DFT results

| formula | space group | theory | optical dielectric constant (real part, 633 nm) | imaginary permittivity ε″ at 633 nm |
|---|---|---|---|---|
| GdPt2Si2 | P4/nmm | r2SCAN | -1.8 | 13 |
| Mg3IrIn | P21/m | r2SCAN | -1.8 | 19 |